DFT results

Calculations on the O atom (of those within 4 Å) whose 1s level changes most at an O vacancy holding one H (charge -1; with two electrons trapped on metals) in a-Ga-Zn-O (cation ratio Ga:Zn = 5:1) with r2SCAN ΔSCF (remark: not checked against measurements; a learned potential made the glass; most sites are probably less stable than at charge +1) yield a 1σ of the O 1s CLS (N = 6 sites) of 0.54 eV.
With ωB97M-V//r2SCAN+rVV10, we obtain for HfCl4 adsorbed on amorphous Al2O3 surface with an OH density of 7.2 nm⁻² (1.11 nm² supercell) (remark: not checked against measurements; includes a surface proton's move; one patch of a glass that a learned potential made; the slab has a lower form) a molecular adsorption energy (negative if bound) of -2.84 eV.
Calculations on Cl-atom loss on electron ionization of gaseous B2Cl4 (products: BCl2BCl⁺ + Cl + 2 e⁻) (parent molecule: diboron tetrachloride) with CCSD(T)//ωB97X-D3(BJ) (remark: not checked against measurements) yield a thermochemical onset at 0 K of 12.27 eV.
With ωB97M-V//PBE0-D3(BJ), we obtain for the gas-phase reaction PH2(hmds) → PH + SiMe3(NHSiMe3) (hmds: bis(trimethylsilyl)amido) (remark: not checked against measurements; the products need a change of spin) a ΔH‡ (298 K), one step of 228.2 kJ mol⁻¹, a one-step free-energy barrier, ΔG‡, at T = 298 K and p = 1 bar of 227 kJ mol⁻¹, a one-step free-energy barrier, ΔG‡, at T = 500 K and p = 1 bar of 226 kJ mol⁻¹ and a one-step free-energy barrier, ΔG‡, at T = 700 K and p = 1 bar of 226 kJ mol⁻¹.
With PBEsol ΔSCF on HSE06 geometries, we obtain for a Si atom (bonded to 1 H at 1.52 Å, 1 O at 1.69 Å and 3 Si at 2.36 to 2.49 Å; bonded to the added H; 0.4 Å into the Si from the interface) at interstitial H (charge -1; 0.6 Å into the amorphous SiO2 from the interface) in a stack of SiO2 on (111) silicon (remark: atoms' shifts narrowly missed their lab check; one small model of the interface; a lower structure may be missing; the frozen core made Si's shifts 12% too large in test molecules) a Si 2p BE shift (zero at the mean line inside defect-free Si) of 0.02 eV, an initial-state component of the Si 2p binding-energy shift, referenced to the average peak position inside the pristine silicon of -0.34 eV and a final-state contribution to the Si 2p core-level shift relative to the mean line inside defect-free Si of 0.36 eV.
Calculations on C2H4* + O* → CH2CH* + OH* on Ru(10-11) with r2SCAN+rVV10//rev-vdW-DF2 (remark: not checked against measurements) yield a surface reaction energy ΔE, each adsorbate in its own cell of 0.26 eV.
With r2SCAN+rVV10, we obtain for the reaction MoO2Cl2 → MoO2Cl* + Cl* at a full inhibitor layer of ethanethiol (bound by EtSH → C2H5S* + ½ H2; 5.0 per nm²), less one molecule per cell, on bare TiN(100) slab (1.78 nm² supercell) (remark: not checked against measurements; from a constrained structure, not a true saddle; the inhibitors move aside, over an unknown barrier) a ΔETS (vs. separated reactants) of -2.35 eV and a change in transition-state energy on inhibition, inhibited minus uninhibited, most favourable site on each surface of 1.60 eV.
With PBE0-D3(BJ)//ωB97X-D3(BJ), we obtain for the gas-phase dissociative ionization e⁻ + AuBr → Au⁺ + Br + 2 e⁻ (remark: not checked against measurements) a thermochemical onset at 0 K of 11.88 eV.
Calculations on a Ga atom (bonded to 4 O at 1.80 to 1.89 Å) in low-density amorphous structure of InGaZnO4 at 4.75 grams per cubic centimetre (defect-free quenched configuration #3) with r2SCAN with semicore states (remark: such values missed their lab check; a learned potential made the glass) yield a NQCC C_Q for Ga-71 of 26.4 MHz.
Calculations on an O atom (bonded to 1 In and 3 Ga at 1.85 to 2.36 Å) in amorphous In-Ga-Zn oxide (In:Ga:Zn = 2:2:1) (defect-free, quenched sample 5) with r2SCAN with semicore states (remark: such values missed their lab check; a learned potential made the glass) yield a nuclear quadrupole coupling constant C_Q of ¹⁷O of 2.94 MHz.
Calculations on Bi on Si's site next to interstitial H in diamond cubic Si in Fd-3m (in its lowest form at each charge) with HSE06 yield a formation energy relative to the unstrained crystal at -1.5% hydrostatic volume strain, defect charge 0 of 152 meV, a formation energy relative to the unstrained crystal at +1.5% hydrostatic volume strain, defect charge 0 of -150 meV, a formation energy shift for q = 0 under -2% in-plane biaxial strain on (001), energetically preferred orientation of 249 meV, a formation energy shift for q = 0 under +2% in-plane biaxial strain on (001), energetically preferred orientation of -258 meV, a change in defect formation energy at -1% strain under uniaxial stress along [110] for charge state 0, most favorable orientation of 50 meV and a change in defect formation energy at +1% strain under uniaxial stress along [110] for charge state 0, most favorable orientation of -68 meV.
Calculations on a single Cu adatom on the Co_0.75Ir_0.25 top layer of Co(0001) with r2SCAN+rVV10 (remark: not checked against measurements; the added element's arrangement is assumed) yield an activation energy for adatom hopping along the easiest direction of 0.111 eV.
With B2GP-PLYP-D3(BJ)//ωB97X-D3(BJ), we obtain for the ionizing collision of an electron with a free MgFCl molecule producing MgCl + F⁺ + 2e (remark: not checked against measurements) a thermochemical onset at 0 K of 23.28 eV.
Calculations on the aqueous oxidation of the Si-Si bond of SiH-Si under the dimer of a nine-atom cage cut from Si(100) and capped with H (a cluster model of silicon) by H2O2 (3 further explicit waters, etchant at 1 mol/L, multistep oxidation) with ωB97M-V/C-PCM//B3LYP-D4 (remark: this method missed its lab check) yield a ΔG of the reactant complex vs. separated reactants (25 °C) of 31.1 kJ mol⁻¹, a ΔG(INT) vs. separated reactants (bond intact, 25 °C) of 105.7 kJ mol⁻¹, a relative Gibbs energy of TS2 at 25 °C (forming Si–O, breaking Si–Si and O–O, 2 H transfers, separated reactants = 0) of 138.2 kJ mol⁻¹ and a G_rel of the product complex (25 °C, reference: infinitely separated reactants) of -447.7 kJ mol⁻¹.
Calculations on gaseous GaMe2(NMe3)⁻ (singlet, anion of: dimethyl(trimethylamine)gallium) with ωB97X-D3(BJ) yield a central atom–ligand distance d(Ga–C) of 2.106 Å, an internuclear separation R(Ga–N) of 2.625 Å, a θ_C-Ga-C of 97 deg, a smallest carbon–gallium–nitrogen angle of 88 deg and a widest C–Ga–N angle of 89 deg.
With r2SCAN on HSE06 geometries, we obtain for the Cu_Si defect in sinoite (Si2N2O) (charge 0, spin 3/2, about C1 symmetry, nucleus: N with 2 Si at 1.75 to 1.77 Å and 1 Cu at 1.89 Å, 1.89 Å from the atom with the most spin) (remark: in a test radical the isotropic part was over 25% off the all-electron value) a ¹⁴N Fermi contact hyperfine constant of 25.2 MHz and a ¹⁴N anisotropic hyperfine constant b (A∥ = a + 2b) of 7.00 MHz.
With r2SCAN + defect scattering theory, we obtain for the B_i defect in NiSi in Pnma, #62 (remark: not checked against measurements) an average residual resistivity per at.% over crystal directions, dilute limit of 11.6 μΩ cm per at.%, an a-axis residual resistivity per atomic percent in the dilute limit of 9.12 μΩ cm per at.%, a residual resistivity increase per at.% of defects along [010], dilute limit of 12.2 μΩ cm per at.% and a residual resistivity increase per at.% of defects along [001], dilute limit of 13.6 μΩ cm per at.%.
With r2SCAN+rVV10//rev-vdW-DF2, we obtain for SiH2Cl2* -> SiHCl2* + H* on IrSi(011) with Si termination, in the b < a < c setting (remark: not checked against measurements) a surface reaction energy ΔE, each adsorbate in its own cell of -1.97 eV.
Calculations on Rh2Ga9 in Pc, #7 (structure optimized with r2SCAN, axes chosen so that c > a > b) with PBEsol yield an average Fermi velocity of 5.26 ×10⁵ m/s.
Calculations on O-site vacancy in 2:1 In:Ga amorphous oxide (cation atomic ratio) (model 6 (180 atoms/cell), Fermi level at EC, reservoir ½O2) with DD-PBE0 (remark: a learned potential made the glass; not checked against measurements) yield a defect formation energy at the lowest-energy site, q = 0 of 2.36 eV.
With optB88-vdW//rev-vdW-DF2, we obtain for the reaction Mo(NH2)Br3* → Mo(HBr)(NH)Br2* on Mo/N-terminated β-Mo2N(001) (remark: the same calculation in rev-vdW-DF2 missed its lab check) an activation energy from the adsorbed reactant of 2.92 eV.
With HSE06, we obtain for an extra carbon atom in an interstitial position near the SiO2/SiC(1-100) boundary (4H polytype) (3.9 Å into the 4H-SiC from interface 1, bonded to 1 C + 2 Si at charge +2, bonded to 1 C + 3 Si at charge -2) (remark: one site in one model; this method missed its lab check) an effective correlation energy U for defect charge q = +1 of 0.57 eV, an effective correlation energy U for defect charge q = 0 of 1.12 eV and an effective correlation energy U for defect charge q = -1 of 0.38 eV.
Calculations on O vacancy with 2 added H atoms near the amorphous HfO2/amorphous InGaZn4O7 interface (1.8 Å into the a-InGaZn4O7 from interface 1) with HISS (remark: one site in one model; a lower structure may be missing; its depth differs with its charge; not checked against measurements) yield an E_bind(2 H) referenced to free atoms, positive for binding, q = +2 for both initial and final states of 4.82 eV.
With LAK + Boltzmann transport with a constant relaxation time, we obtain for La3Ni4Ga2 in C2/m, #12 (r2SCAN-relaxed structure, b < c < a) (remark: the same calculation in r2SCAN missed its lab check on Hall coefficients for a constant mean free path) an orientationally averaged weak-field ordinary Hall coefficient at 295 K of 1.77 ×10⁻¹⁰ m³/C.